First-principles data

When MoI4 adsorbed on Si-terminated Mo3Si(110) precovered with 7.4 Cl per nm² (1.35 nm² cell) is calculated with rev-vdW-DF2 (remark: the layer rearranges into a higher form than its reference, and a lower one may exist), the shortest bond from adsorbate I to surface Mo is 2.82 Å and the longest Mo-I bond length within the adsorbate is 2.87 Å.
When cation-codoped polar orthorhombic Hf0.5Zr0.5O2 containing La (6.25% of cation sites) and Ta (6.25% of cation sites) (lattice-matched to the polar phase's (001) plane under +2% biaxial strain, own minimum-energy orientation, cation disorder from a single Hf14Zr14La2Ta2O64 SQS) is calculated with r²SCAN+rVV10 (remark: not checked against measurements), the theoretical band gap (counting any defect levels) is 4.16 eV.
We ran DD-PBE0 on HSE06 geometries on the carbon-sulfur pair (CSi–SC) in 4H-silicon carbide (4H polytype, charge +1, spin 1/2, on the hexagonal site of C and the quasi-cubic site of Si, about Cs symmetry, nucleus: Si with 4 C at 1.87 to 1.90 Å, 2.63 Å from the atom with the most spin) (remark: the isotropic part lacks core polarization) and found that its isotropic ²⁹Si hyperfine coupling a is -33.7 MHz and its axial ²⁹Si hyperfine coupling b (A∥ = a + 2b) is -2.05 MHz.
When vacancy-mediated migration of palladium in cubic HfC (hafnium carbide) (space group Fm-3m) (substitutional on the C site, paired with a C vacancy, chemical potentials limited by the elemental phases or spontaneous vacancy formation, competing compounds neglected) is calculated with PBEsol on r²SCAN geometries (remark: the same calculation in r2SCAN missed its lab check; diffusion in real samples may be far faster), the activation energy of diffusion with equilibrium vacancies (Hf-rich) is 3.30 eV and the activation energy of diffusion with equilibrium vacancies (C-rich) is 4.52 eV.
When monoclinic P21/c HfO2 with uncompensated V_O on 3.12% of the O sites (epitaxially constrained to the polar phase's +2% biaxially strained (001) plane, in its own most stable orientation, Hf32O62 cell) is calculated with HSE06 on r²SCAN+rVV10 geometries (remark: not checked against measurements), the energy relative to the polar Pca21 film is -85.3 meV per formula unit.
We ran r²SCAN on r²SCAN+rVV10 geometries on a C atom (bonded to 3 H and C; one of 4 alike) of intact adsorbed SiH2(NEt2)2 on bare Cu(111) (coverage 0.67 per nm²) (remark: the hole is probably overscreened in this small cell; a charge-transfer final state, so the main line may lie higher) and found that its Bader charge of C (with the core hole, counting its charge) is -1.08 e and its adsorbate's gain of Bader electrons with the core hole (which overstates the charge transfer) is 0.41.
When the reaction Ga-O + H2O → Ga-OH + H-O of one molecule with one Ga-O bond in a-InGaZnO4 (at one 2.13 Å bond picked for a low transition state, with the attacked Ga bonded to 5 O, and the leaving O to 2 Zn, 1 In and 1 Ga at angles of 93°, 121° and 129° to the bond) is calculated with r²SCAN+rVV10 (remark: a learned potential made the glass; other bonds change too; the molecule falls apart with no barrier), the zero-point correction to the reaction energy (from the free gas and the empty glass) is 0.11 eV.
We ran r²SCAN on Cu substituted for Si in the [1-10]-tilt Σ9 (221) symmetric grain boundary of fluorite CoSi2 (Si substitutional site, 2.7 Å off the boundary plane, 1 solute/1.27 nm²) (remark: not checked against measurements) and found that its segregation energy from a substitutional site in bulk CoSi2 (negative if bound) is -0.17 eV.
When the scandium-copper pair (Sc(Hf)–Cu(i)) in monoclinic hafnium oxide (space group P21/c) (M_tot = 0 μ_B at q = +2, M_tot = 1 μ_B at q = +1) is calculated with DD-r²SCAN, the mass-weighted displacement ΔQ between the charge states (+2/+1) is 1.95 amu^½ Å and the largest displacement of an atom between the charge states (+2/+1) is 0.11 Å.
When inward O transport at the spin-polarized, ferromagnetic Ni(111) surface (O overlayer of areal density 4.2 nm⁻² (2 atoms per cell), most weakly held atom penetrating from its optimal site no more than 2.15 Å beneath the surface to its optimal site 2.15 to 4.3 Å beneath it, remainder left adsorbed) is calculated with r²SCAN+rVV10 on rescaled rev-vdW-DF2 geometries (remark: not checked against measurements; not the effective barrier, as the route passes a lower minimum that would trap the atom), the energy of the saddle point relative to the starting site (without zero-point energy) is 1.28 eV.
We ran DD-PBE0 on HSE06 geometries on carbon at the oxygen position (CO) in hexagonal lanthanum oxide (space group P-3m1) (charge 0, spin 1, on the O site with 6 La at a mean 2.73 Å, about C2h symmetry, nucleus: La with 7 O at 2.36 to 2.74 Å, 5.14 Å from the atom with the most spin, mean of 4 alike) (remark: the isotropic part lacks core polarization) and found that its isotropic ¹³⁹La hyperfine coupling a is 2.81 MHz and its axial ¹³⁹La hyperfine coupling b (A∥ = a + 2b) is 0.34 MHz.
When the etch step (*Ge)(*GeF)(*Si)SiF + H(g) → (*GeF)(*Si)SiHF + *Ge• (H• breaking the Si-Ge back bond, from the Si side) on F/Si0.5Ge0.5(100)-(2×1) at a coverage of one F on each dimer atom (at a site with one Si that starts bonded to F at 1.59, Si at 2.35, Ge at 2.39 and Ge at 2.47 Å, whose 2.39 Å bond breaks, 1.22 nm² cell) is calculated with HSE06-D3(BJ)//r²SCAN+rVV10 with a ωB97M-V cluster correction (remark: not checked against measurements; one random arrangement of the alloy), the reaction energy (from the separated reactants to the product) is -1.25 eV.
When the reaction O(g) → O(surface) on O adsorbed on clean Ag(111), coverage 3.5 nm⁻² (A = 0.86 nm² per surface cell) is calculated with RPBE//r²SCAN+rVV10 (remark: r2SCAN+rVV10 missed its lab check), the mean reaction energy (from zero up to this coverage) is -2.92 eV.
We ran PBEsol ΔSCF on r²SCAN geometries on F on O's site next to interstitial H in rhombohedral LaAlO3 (space group R-3c) (charge 0, atom: O with 2 Al at 1.87 to 1.94 Å and 4 La at 2.34 to 3.15 Å, 2.1 Å from the defect) (remark: such values missed their lab check) and found that its core-level O 1s binding-energy shift (relative to the perfect crystal) is -0.36 eV.
We ran transition-state theory on RPBE//r²SCAN+rVV10 on the reaction Ge-O-H* + InMe3 → Ge-O-InMe2* + CH4 (next cycle's ligand exchange; following O-H* + GeCl4 → O-GeCl3* + HCl and then O-GeCl3* + H2O → O-GeCl2(OH)* + HCl and then O-GeCl2(OH)* + H2O → O-GeCl(OH)2* + HCl and then O-GeCl(OH)2* + H2O → O-Ge(OH)3* + HCl; the grafted Ge is bonded to one O of the surface) on α-cristobalite SiO2(101) with 4.9 single silanols per nm² (1.63 nm² cell) (remark: r2SCAN+rVV10 missed its lab check on barriers) and found that its log10 of the rate of crossing the barrier in s⁻¹ (from the gas at 1 Torr, per free site, 100 °C) is -8.3, its log10 of the rate of crossing the barrier in s⁻¹ (from the gas at 1 Torr, per free site, 200 °C) is -6.4, its log10 of the rate of crossing the barrier in s⁻¹ (from the gas at 1 Torr, per free site, 300 °C) is -5.2 and its log10 of the rate of crossing the barrier in s⁻¹ (from the gas at 1 Torr, per free site, 400 °C) is -4.3.
When one impact of a neutral 5 eV Cl atom on β-Si3N4(0001), bare and reconstructed (along the normal, targeting a point 0.1 Å from the highest Si, on a line 0.10 Å from Si 0.6 Å below the top and 1.66 Å from N at the top, slab at 0 K, depths under the host's highest atom (negative = above)) is calculated with r²SCAN molecular dynamics (remark: one trajectory, not a mean), the distance from the projectile to its nearest atom (at 119 fs) is 2.08 Å, the distance from the projectile to its nearest atom (at 161.2 fs) is 2.45 Å, the distance from the projectile to its nearest atom (at 203.3 fs) is 2.13 Å and the distance from the projectile to its nearest atom (at 245.4 fs) is 2.23 Å.